Formula & Symmetry & Method & Second-order elastic constant C11 [GPa] & Second-order elastic constant C12 [GPa] & Second-order elastic constant C13 [GPa] & Second-order elastic constant C22 [GPa] & Second-order elastic constant C23 [GPa] & Second-order elastic constant C33 [GPa] \\
\hline
PdAsSe4 & #10 & r2SCAN+rVV10 & 120 & 40.6 & 21.4 & 116 & 18.5 & 39.8 \\